Within DFT-r2SCAN, S2 Se1 Te1 Zn4 (No. 82) is found to have a formation energy of -0.8 eV/atom.
Within DFT-PBEsol, Al2 Ni1 Pt1 Zr8 (No. 89) is found to have a formation energy of -0.4 eV/atom.
Within LAK, Hf1 Se1 Te1 Zr1 (No. 6) (superlattice with a 1 + 1 repeat) (remark: doubtful: it includes the strain energy of another functional's geometry) is found to have a formation energy of -0.9 eV/atom.
InSb2 (P6/mmm) was studied in DFT-PBEsol, where its formation energy equals 0.1 eV/atom.
Hg1 In2 S4 (No. 82) was studied in DFT-PBEsol, where its formation energy equals -0.5 eV/atom.
Al4 Co4 Ga1 Ge1 (No. 164) (superlattice with a 2 + 2 repeat) was studied in DFT-PBEsol, where its formation energy equals -0.4 eV/atom.
Within DFT-PBEsol, B2 W1 (No. 166) is found to have a formation energy of -0.4 eV/atom.
Cr1 Hf2 Zn1 (No. 123) was studied in DFT-r2SCAN, where its formation energy equals 0.0 eV/atom.